Simulation summary

amorphous InGaZnO4, O atom (bonded to 1 In, 1 Ga and 2 Zn; 3.93 Å from the defect) at an O vacancy (charge 0; the missing O was bonded to 1 In and 2 Ga; nearest metals Ga at 1.9 Å, In at 2.2 Å, Ga at 3.0 Å, In at 3.0 Å and Zn at 3.5 Å); LAK on r²SCAN geometries (remark: such values missed their lab check; a learned potential made the glass; includes a lasting rearrangement of the glass); C_Q (e²qQ/h) of ¹⁷O -2.08 MHz